First-principles data

With vdW-DF-cx, we obtain for ZrBr [R-3m] an average band velocity magnitude at E$_F$ of 1.885 10⁵ m/s. With DFT-PBEsol, we obtain for zirconium nitride [P6$_3$/mmc, #194] (remark: doubtful) an average band velocity magnitude at E$_F$ of 4.765 10⁵ m/s. Calculations on ZrTiN2 [P-6m2] with DFT-PBE (remark: doubtful) yield an average band velocity magnitude at E$_F$ of 4.225 10⁵ m/s. Calculations on NiCu [Pm$\bar{3}$m, #221] with DFT-PBEsol yield an average band velocity magnitude at E$_F$ of 2.101 10⁵ m/s and a maximum site-projected spin moment of 0.166 μ_B. Calculations on ordered TiSe$_{0.5}$S$_{0.5}$ [Imm2, #44] ((100) biaxial strain, ε = -0.75%) with DFT (LDA) yield an average band velocity magnitude at E$_F$ of 2.355 10⁵ m/s, a ΔE vs. the undeformed cell of 1.708 meV atom⁻¹ and a ⟨σ$_∥$⟩ (tension positive) of -2.395 GPa. Calculations on silver fluoride [Fm$\bar{3}$m, #225] (keeping the NaF lattice) with BLYP yield an average band velocity magnitude at E$_F$ of 2.196 10⁵ m/s, a stiffness matrix element C11 of 228.4 GPa, a stiffness matrix element C12 of 118.5 GPa and a stiffness matrix element C44 of -13.78 GPa. With DFT-PBEsol, we obtain for ordered Ta$_{0.5}$Nb$_{0.5}$As$_{0.5}$P$_{0.5}$ [Imm2, #44] ((001) biaxial strain, ε = -0.75%) an average band velocity magnitude at E$_F$ of 3.319 10⁵ m/s. With DFT-PBEsol, we obtain for rock-salt HfN [Fm-3m] (remark: doubtful) an average band velocity magnitude at E$_F$ of 10.99 10⁵ m/s. With DFT (LDA), we obtain for AlVGe2 [R3m] (at 10 GPa) an average band velocity magnitude at E$_F$ of 2.381 10⁵ m/s. With DFT-PBEsol, we obtain for In$_2$NSb [R3m, #160] (remark: doubtful) an average band velocity magnitude at E$_F$ of 4.901 10⁵ m/s. With LDA+SOC, we obtain for AlB2-type ThAl$_2$ (under uniaxial strain of +2.4% in the [0001] direction) (remark: doubtful) an average band velocity magnitude at E$_F$ of 3.837 10⁵ m/s. Calculations on Cu3Au-type Ag$_3$Au with rSCAN (remark: doubtful) yield an average band velocity magnitude at E$_F$ of 11.45 10⁵ m/s. With DFT (LDA), we obtain for MoAg [Cmmm] (+1% uniaxial strain along [001]) (remark: doubtful) an average band velocity magnitude at E$_F$ of 4.986 10⁵ m/s. Calculations on Li$_2$LaAl [Fm$\bar{3}$m, #225] with DFT-r2SCAN (remark: doubtful) yield an average band velocity magnitude at E$_F$ of 3.743 10⁵ m/s. Calculations on YbSi [Cmcm, #63] ((100) biaxial strain, ε = +3%) with DFT-PBEsol (remark: doubtful) yield an average band velocity magnitude at E$_F$ of 1.176 10⁵ m/s. With DFT-r2SCAN, we obtain for NbAlN$_2$ [P$\bar{3}$m1, #164] (remark: doubtful) an average band velocity magnitude at E$_F$ of 4.594 10⁵ m/s.